Calculations on cubic La6Mn23C in Fm-3m, No. 225 with DFT-PBE yield a heat of formation of 0.29 eV atom⁻¹.